Simulation summary

* Sb + Pt system (two neutral atoms in free space), lowest state found, E(AB) − E(A) − E(B): scalar-relativistic LDA (remark: not checked against measurements; lacks spin-orbit coupling, which matters here) interaction energy (1.2 Å apart) 129.2 eV, interaction energy (1.3 Å apart) 81.64 eV, interaction energy (1.4 Å apart) 50.61 eV, interaction energy (1.5 Å apart) 30.08 eV, interaction energy (1.6 Å apart) 16.78 eV, interaction energy (1.8 Å apart) 2.682 eV
* single Ti dopant replacing a host atom 2.1 Å under the Ru(0001) surface: r2SCAN+rVV10 on rescaled rev-vdW-DF2 geometries (remark: the same calculation in rev-vdW-DF2 missed its lab check on pure metals) substitution energy (Ti taken from solid Ti, Ru returned to solid Ru) -1.63 eV, segregation energy (from the like site 4.2 Å deep, negative if this site is favored) -0.59 eV
* gas-phase dissociative electron attachment e⁻ + Hf(iPr)Cl3 → Hf(iPr)Cl2 + Cl⁻: PBE0-D3(BJ)//ωB97X-D3(BJ) (remark: not checked against measurements) thermochemical threshold energy at 0 K 1.89 eV
* gaseous Mo(acac)⁻, quintet, anion of: (acetylacetonato)molybdenum: ωB97M-V//ωB97X-D3(BJ) (remark: the triplet is spin-contaminated, so the true gap may differ much; a ground state's spin is unsure; spin-contaminated) electronic energy of the triplet relative to the quintet 0.00 eV
* Ga + Se system (two neutral atoms in free space), for the lowest-energy unrestricted determinant found: scalar-relativistic r2SCAN expectation value of S² (1.2 Å apart) 0.75, expectation value of S² (1.3 Å apart) 0.75, expectation value of S² (1.4 Å apart) 0.75, expectation value of S² (1.5 Å apart) 0.75, expectation value of S² (1.6 Å apart) 0.75, expectation value of S² (1.8 Å apart) 0.76
* surface step AlH(N(CH3)2)* → AlH* + N(CH3)2* on the Al/Ir-terminated IrAl(110) surface: optB88-vdW//rev-vdW-DF2 (remark: the same calculation in rev-vdW-DF2 missed its lab check; a bond is so stretched that an adsorbate may be little more than its pieces; the barrier may be far too high, as the path may not begin at the reactant's lowest pose) activation barrier from the adsorbed reactant 1.10 eV
* amorphous InGaZnO4, Zn atom (bonded to 4 O; 3.47 Å from the defect) at an O vacancy holding one H (charge +1; as H on metal; the missing O was bonded to 3 In and 1 Zn; nearest metals In at 2.1 Å, In at 2.3 Å, In at 2.4 Å, Zn at 2.4 Å and Zn at 3.0 Å): LAK on r2SCAN geometries (remark: such values missed their lab check; a learned potential made the glass) quadrupole coupling C_Q of ⁶⁷Zn 20.2 MHz
* reaction MoCp(CO)2(NO)* → Mo(CO)2(NO)* + (Cp)* on Mo(110) precovered with 11.4 H per nm², surface cell area 1.75 nm²: RPBE//rev-vdW-DF2 (remark: an adsorbed state may be short-lived; DFT didn't follow the whole path) activation barrier from the adsorbed reactant 4.46 eV
* Ga-Zn-O in the amorphous phase (Ga:Zn at. ratio 5:1), O atom (bonded to 3 Ga and 1 Zn; 2.49 Å from the defect) at an O vacancy holding one H (charge -1; as H on metal; the missing O was bonded to 3 Ga; nearest metals Ga at 1.6 Å, Ga at 1.8 Å, Ga at 2.1 Å, Ga at 3.4 Å and Ga at 3.4 Å): r2SCAN (remark: not checked against measurements; a learned potential made the glass; metals trap two of the electrons, and in HSE06 such forms are almost never as stable as charge +1; without the cell's charged background, about 0.2 eV higher per unit of positive charge; with the core hole its sign may differ) initial-state O 1s binding-energy shift (relative to its element's mean in the defect-free film) 0.08 eV, initial-state O 1s binding-energy shift (relative to the same atom without the defect) -0.20 eV
* α-cristobalite SiO2(101) with 4.9 Si-H per nm², recoil ejection of O from the surface, O recoil perpendicular to and away from the surface, site 1.34 Å below the outermost atom, 2 O–Si surface bonds, cell area 1.63 nm², 0 K: r2SCAN molecular dynamics (remark: not checked against measurements; from the kinematics of one elastic head-on hit from behind, so not a sputtering threshold) minimum He ion energy to give the threshold recoil 19.1 eV, minimum Ne ion energy to give the threshold recoil 12.4 eV, minimum Ar ion energy to give the threshold recoil 14.9 eV, minimum Kr ion energy to give the threshold recoil 22.7 eV, minimum Xe ion energy to give the threshold recoil 31.5 eV, minimum electron energy to give the threshold recoil 82.4 keV
* H-transfer step from adsorbed CH3CH2OH to the Rh(111) surface, CH3CH2OH* → CH3CH2O* + H*: harmonic transition-state theory on optB88-vdW//rev-vdW-DF2 (remark: the same calculation in rev-vdW-DF2 missed its lab check on barriers) log10 of the forward rate constant in s⁻¹ (200 °C) 6.0, log10 of the forward rate constant in s⁻¹ (300 °C) 7.2, log10 of the forward rate constant in s⁻¹ (400 °C) 8.0, log10 of the backward rate constant in s⁻¹ (300 °C, per site at unit coverages) 5.0, log10 of the reaction probability per collision from the gas (300 °C) -2.4
* H transfer from adsorbed CH3NH to the Si/Ti-terminated C54-TiSi2(131) surface (unit cell with a < b < c) to give CH2NH* and H*: harmonic transition-state theory on r2SCAN+rVV10//rev-vdW-DF2 (remark: the same calculation in rev-vdW-DF2 missed its lab check on barriers; the barrier may be too low, as DFT didn't follow the whole path) log10 of the forward rate constant in s⁻¹ (200 °C) 1.9, log10 of the forward rate constant in s⁻¹ (300 °C) 3.8, log10 of the forward rate constant in s⁻¹ (400 °C) 5.1, log10 of the backward rate constant in s⁻¹ (300 °C, per site at unit coverages) 5.0
* dissociative electron capture by gaseous CFClI2 to give CFI2⁻ and atomic chlorine: r2SCAN-D4//ωB97X-D3(BJ) (remark: not checked against measurements) thermochemical threshold energy at 0 K 0.47 eV
* non-crystalline Si3N4 with 4.3 surface NH2 and 4.3 surface NH per square nanometer, inhibitor layer of pivalic acid (bound by tBuCOOH + NH2* → C5H9O2* + NH3), 1.16 nm² periodic slab, molecular surface concentration 0.9 nm⁻²: r2SCAN+rVV10 (remark: one patch of a glass that a learned potential made; the slab has a lower form) mean length of the O-Si bonds to the surface 1.71 Å, mean Bader charge of a molecule's largest adsorbed fragment -0.88 e, change in the cell's dipole moment from the uninhibited surface (positive if its positive end points outward) -0.07 e Å
* H-terminated Si(111) (one H per top-layer Si atom), N atom (in N2, which has no bond to the surface; bonded to N; one of 2 alike) of reacted N2O (split into N2 (with no bond to the surface) and O (on Si)), surface coverage 0.87 nm⁻²: r2SCAN ΔSCF on r2SCAN+rVV10 geometries (remark: other products may be lower; less sure, as electrons probably drifted into a level that the hole pulls down; a charge-transfer final state, so the main line may lie higher) core-level N 1s binding energy (from the vacuum level of the adsorbate-free surface, calibrated to one measured line) 406.18 eV
* amorphous 2:1:1 indium-gallium-zinc oxide, O atom (bonded to 2 In, 1 Ga and 1 Zn; 3.33 Å from the defect) at an O vacancy holding one H (charge -1; as H on metal; the missing O was bonded to 3 In and 1 Zn; nearest metals Ga at 1.6 Å, In at 1.7 Å, In at 2.4 Å, Zn at 3.0 Å and In at 3.6 Å): LAK on r2SCAN geometries (remark: such values missed their lab check; a learned potential made the glass; metals trap two of the electrons, and in HSE06 such forms are almost never as stable as charge +1) quadrupole coupling C_Q of ¹⁷O 1.31 MHz
* gaseous Ru(chd)(CO)2⁻, doublet, anion of: dicarbonyl(1,3-cyclohexadiene)ruthenium: ωB97X-D3(BJ) zero-point energy 3.830 eV
* 4H-SiC (P63mc), As migration by the vacancy mechanism, path: the lowest for long-range travel, on Si's site, paired with a vacancy of Si, charge +1: HSE06 (remark: a change of spin could lower the barrier; a rival form or path lies close; not checked against measurements) migration volume (positive if pressure raises the barrier) 10.4 Å³, slope of the migration barrier with tensile biaxial strain in the (001) plane -150 meV/%, slope of the migration barrier with tensile strain under uniaxial stress along [100] (minimum over orientations) -143 meV/%, slope of the migration barrier with tensile strain under uniaxial stress along [100] (maximum over orientations) 107 meV/%
* amorphous Al2O3 with 7.2 OH per nm², WCl5 adsorbed on a full inhibitor layer of bis(dimethylamino)dimethylsilane (bound by SiMe2(NMe2)2 + H* → SiC4H12N* + C2H7N; 1.8 per nm²), 1.11 nm² cell: transition-state theory on HSE06-D3(BJ)//r2SCAN+rVV10 (remark: not checked against measurements; it binds more strongly between the inhibitors; one patch of a glass that a learned potential made; rates may be too high at low temperature; the slab has a lower form; with estimated vibrations) Arrhenius activation energy of molecular desorption (400 °C) 0.91 eV, log10 of the rate constant of molecular desorption in s⁻¹ (250 °C) 9.3, log10 of the rate constant of molecular desorption in s⁻¹ (400 °C) 11.3, log10 of the rate constant of molecular desorption in s⁻¹ (550 °C) 12.5
* gaseous SiMeCl2, name: dichloro(methyl)silicon: ωB97M-V//ωB97X-D3(BJ) (remark: not checked against measurements) vertical ionization energy 8.33 eV, adiabatic ionization energy 7.13 eV, vertical electron affinity 1.35 eV, anion vertical detachment energy 3.00 eV
* electron-induced heterolytic dissociation Mo(CO)2(N2) → Mo(CO)(N2)⁻ + CO⁺ in the gas phase: r2SCAN-D4//ωB97X-D3(BJ) (remark: not checked against measurements; the double hybrid and the other functionals disagree; a ground state's spin is unsure) thermochemical threshold energy at 0 K 14.82 eV
* Sn-substituted anatase TiO2 (5 Sn on Ti sites per 8 formula units), single stress-free SQS cell, P2: HSE06 on r2SCAN+rVV10 geometries (remark: not checked against measurements) calculated band gap 4.65 eV
* the gas-phase dissociative electron attachment e⁻ + AlCl2(NMe2) → AlCl2⁻ + NMe2: B2GP-PLYP-D3(BJ)//ωB97X-D3(BJ) (remark: not checked against measurements) thermochemical threshold energy at 0 K 1.77 eV
* gas-phase VOF3 fragmenting into VOF2 and atomic fluorine: r2SCAN-D4//ωB97X-D3(BJ) (remark: not checked against measurements) bond dissociation energy at 0 K 5.37 eV